| Formula | Case | Functional | Remark | Result |
|---|---|---|---|---|
| pristine (010) facet of Pnma NiSi (smallest lattice constant b) | surface Si atom (bonded to 4 Ni and Si, and to C of the adsorbate; level with the adsorbate-free surface's top heavy atom; one of 2 alike) beside reacted GaMe3 (split into CH3Ga (on Ni and Si) and 2 × CH3 (on Si)), surface concentration Γ = 0.89 nm⁻² | PBEsol ΔSCF on r²SCAN+rVV10 geometries | its lab check passed, but had no case like this; the thin slab distorts; the surface is metastable, as it has a lower form; other products may be lower | core-level Si 2p3/2 binding energy (from the Fermi level, calibrated to one measured line) 99.48 eV; core-level Si 2p3/2 binding-energy shift (relative to the substrate's own line) -0.28 eV |
| bare (100)-oriented silicon surface with asymmetric dimers in a primitive (2×2) pattern | surface Si atom (bonded to 3 Si, and to C of the adsorbate; 0.2 Å below the adsorbate-free surface's top heavy atom) beside reacted GaMe3 (split into C2H6Ga (on Si) and CH3 (on Si)), surface concentration Γ = 0.85 nm⁻² | r²SCAN ΔSCF on r²SCAN+rVV10 geometries | its lab check passed, but had no case like this; other products may be lower | core-level Si 2p3/2 binding energy (from the vacuum level of the adsorbate-free surface, calibrated to one measured line) 104.36 eV; core-level Si 2p3/2 binding-energy shift (relative to the substrate's own line) 0.11 eV; initial-state part of the Si 2p3/2 shift (relative to the substrate's own line) -0.11 eV; final-state (screening) part of the Si 2p3/2 shift (relative to the substrate's own line) 0.22 eV |
| bare (001) surface of C54-TiSi$_{2}$ | surface Si atom (bonded to Si and 4 Ti, and to Hf of the adsorbate; 0.2 Å above the adsorbate-free surface's top heavy atom) beside intact adsorbed HfCp(NMe2)3, surface concentration Γ = 0.64 nm⁻² | r²SCAN ΔSCF on r²SCAN+rVV10 geometries | its lab check passed, but had no case like this; the thin slab distorts; the surface is metastable, as it has a lower form; partly dissociated, with a bond stretched by over 18% | core-level Si 2p3/2 binding energy (from the Fermi level, calibrated to one measured line) 98.92 eV; core-level Si 2p3/2 binding-energy shift (relative to the substrate's own line) -0.05 eV; initial-state part of the Si 2p3/2 shift (relative to the substrate's own line) 0.09 eV; final-state (screening) part of the Si 2p3/2 shift (relative to the substrate's own line) -0.14 eV |
| a-SiO$_{2}$ with OH coverage of 4.1 nm⁻² | Si atom (in C2H7NSi; bonded to H and N, and to 2 O of the surface) of the adsorbed product of the step O-H* + O-SiH(NMe2)2* → (O)2SiH(NMe2)* + HNMe2 (earlier: SiH(NMe2)3 binds at O-H and loses NMe2 as HNMe2), surface concentration Γ = 0.69 nm⁻² | HSE06 ΔSCF on r²SCAN+rVV10 geometries | its lab check passed, but had no case like this; one small patch, and a learned potential made the glass; the surface is metastable, as it has a lower form; the product may have lower forms | core-level Si 2p3/2 binding energy (from the vacuum level of the adsorbate-free surface, calibrated to one measured line) 107.85 eV; core-level Si 2p3/2 binding-energy shift (relative to the substrate's own line) -1.06 eV |
| bare NiAl(110) surface | Si atom (in Cl5Si2; bonded to 2 Cl and Si, and to Ni of the surface) of reacted Si2Cl6 (split into Cl5Si2 (on Ni) and Cl (on Al and Ni)), surface concentration Γ = 1.08 nm⁻² | RPBE ΔSCF on r²SCAN+rVV10 geometries | its lab check passed, but had no case like this; other products may be lower | core-level Si 2p3/2 binding energy (from the Fermi level, calibrated to one measured line) 100.96 eV |
| bare m-HfO$_{2}$(001) surface | Si atom (in SiH3; bonded to 3 H, and to O of the surface) of reacted SiH4 (split into SiH3 (on Hf and O) and H (on Hf)), surface concentration Γ = 0.95 nm⁻² | HSE06 ΔSCF on r²SCAN+rVV10 geometries | its lab check passed, but had no case like this; the surface is metastable, as it has a lower form; other products may be lower | core-level Si 2p3/2 binding energy (from the vacuum level of the adsorbate-free surface, calibrated to one measured line) 107.62 eV |
| clean CoSi$_{2}$(111) surface with Si–Co–Si trilayer termination | surface Si atom (bonded to 3 Co and 2 Si, and to N of the adsorbate; 0.1 Å above the adsorbate-free surface's top heavy atom; one of 3 alike) beside intact adsorbed Zr(NMe2)4, surface concentration Γ = 0.91 nm⁻² | RPBE ΔSCF on r²SCAN+rVV10 geometries | its lab check passed, but had no case like this | core-level Si 2p3/2 binding energy (from the Fermi level, calibrated to one measured line) 99.46 eV; core-level Si 2p3/2 binding-energy shift (relative to the substrate's own line) -0.03 eV |
| Ru(0001) with a quarter monolayer of atomic oxygen adsorbed at hcp hollows in a (2×2) arrangement | Si atom (in ISi; bonded to I, and to O and Ru of the surface) of reacted SiI4 (split into ISi (on O and Ru) and 3 × I (on Ru)), surface concentration Γ = 0.99 nm⁻² | PBEsol ΔSCF on r²SCAN+rVV10 geometries | its lab check passed, but had no case like this; other products may be lower | core-level Si 2p3/2 binding energy (from the Fermi level, calibrated to one measured line) 100.31 eV |
| NH$_{2}$/NH-terminated a-Si$_{3}$N$_{4}$ (4.3 NH$_{2}$ nm⁻², 4.3 NH nm⁻²) | Si atom (bonded to 4 F, and to N of the surface) of intact adsorbed SiF4, surface concentration Γ = 0.86 nm⁻² | HSE06 ΔSCF on r²SCAN+rVV10 geometries | its lab check passed, but had no case like this; one small patch, and a learned potential made the glass; the surface is metastable, as it has a lower form; at best metastable, as a reacted form is lower | core-level Si 2p3/2 binding energy (from the vacuum level of the adsorbate-free surface, calibrated to one measured line) 108.29 eV; core-level Si 2p3/2 binding-energy shift (relative to the substrate's own line) 3.02 eV |
| (100)-oriented Si$_{0.5}$Ge$_{0.5}$ in the 2×1 dimer reconstruction with one chemisorbed H at every dimer atom | surface Si atom (bonded to Si and Ge, and to 2 F of the adsorbate; 0.6 Å below the adsorbate-free surface's top heavy atom) beside reacted ClF3 (split into Cl (on Si) and 3 × F (on Si)), surface concentration Γ = 0.82 nm⁻² | r²SCAN ΔSCF on r²SCAN+rVV10 geometries | one random arrangement of the alloy; other products may be lower | core-level Si 2p3/2 binding energy (from the vacuum level of the adsorbate-free surface, calibrated to one measured line) 106.11 eV; core-level Si 2p3/2 binding-energy shift (relative to the substrate's own line) 2.15 eV; initial-state part of the Si 2p3/2 shift (relative to the substrate's own line) 1.30 eV; final-state (screening) part of the Si 2p3/2 shift (relative to the substrate's own line) 0.85 eV |
| bare W(110) surface | Si atom (bonded to 4 F, and to W of the surface) of intact adsorbed SiF4, surface concentration Γ = 0.88 nm⁻² | r²SCAN ΔSCF on r²SCAN+rVV10 geometries | its lab check passed, but had no case like this; partly dissociated, with a bond stretched by over 18%; at best metastable, as a reacted form is lower | core-level Si 2p3/2 binding energy (from the Fermi level, calibrated to one measured line) 101.95 eV |
| bare (100)-oriented germanium surface with asymmetric dimers in a primitive (2×2) pattern | Si atom (in H8NSi3; bonded to 3 H and N; Si-N 1.72 Å) of reacted trisilylamine (split into H8NSi3 (on Ge) and H (on Ge)), surface concentration Γ = 0.78 nm⁻² | HSE06 ΔSCF on r²SCAN+rVV10 geometries | its lab check passed, but had no case like this; other products may be lower | core-level Si 2p3/2 binding energy (from the vacuum level of the adsorbate-free surface, calibrated to one measured line) 106.23 eV |
| bare Pd(111) | Si atom (in C3H9Si; bonded to 3 C, and to Pd of the surface) of the adsorbed product of the step SiMe3(NMe2) → SiMe3* + NMe2*, coverage 0.95 per nm² | PBEsol ΔSCF on r²SCAN+rVV10 geometries | its lab check passed, but had no case like this; the product may have lower forms | core-level Si 2p3/2 binding energy (from the Fermi level, calibrated to one measured line) 99.31 eV |
| bare Ir(111) surface | Si atom (bonded to O and 3 C) of intact adsorbed SiMe3(OMe), surface concentration Γ = 0.98 nm⁻² | PBEsol ΔSCF on r²SCAN+rVV10 geometries | its lab check passed, but had no case like this | core-level Si 2p3/2 binding energy (from the Fermi level, calibrated to one measured line) 100.68 eV |
| bare Mo(110) surface | Si atom (bonded to C and 3 Cl) of intact adsorbed Si(nPr)Cl3, surface concentration Γ = 0.89 nm⁻² | r²SCAN ΔSCF on r²SCAN+rVV10 geometries | its lab check passed, but had no case like this; at best metastable, as a reacted form is lower | core-level Si 2p3/2 binding energy (from the Fermi level, calibrated to one measured line) 102.92 eV |
| adsorbate-free cubic-phase TaN(100) with structural distortion | Si atom (bonded to 3 C and Cl) of intact adsorbed SiMe3Cl, surface concentration Γ = 0.65 nm⁻² | PBEsol ΔSCF on r²SCAN+rVV10 geometries | its lab check passed, but had no case like this; the thin slab distorts; the surface is metastable, as it has a lower form; the slab is probably too thin, so it may be 0.4 eV off; at best metastable, as a reacted form is lower; the hole is probably overscreened in this small cell | core-level Si 2p3/2 binding energy (from the Fermi level, calibrated to one measured line) 102.26 eV |
| bare Co(0001) surface | Si atom (in ClSi; bonded to Cl, and to 3 Co of the surface) of reacted Si2Cl6 (split into Cl3Si2 (on Co) and 3 × Cl (on Co)), surface concentration Γ = 1.19 nm⁻² | RPBE ΔSCF on r²SCAN+rVV10 geometries | its lab check passed, but had no case like this; other products may be lower | core-level Si 2p3/2 binding energy (from the Fermi level, calibrated to one measured line) 99.97 eV |